Calculated properties

We ran hybrid DFT (HSE06) on the tungsten-oxygen pair (W_{Hf}–O_{i}) in monoclinic HfO2 in P21/c, monoclinic (charge +1, spin 1/2, about C1 symmetry, nucleus: Hf with 8 O at 2.05 to 2.36 Å, 2.11 Å from the atom with the most spin) (remark: this charge is never the stable one; the isotropic part lacks core polarization) and found that its smallest-magnitude principal value of the ¹⁷⁷Hf hyperfine tensor is -26.5 MHz, its hafnium-177 hyperfine interaction tensor eigenvalue with the middle absolute value is -26.8 MHz and its principal component of A(¹⁷⁷Hf) with the largest absolute value is -28.5 MHz.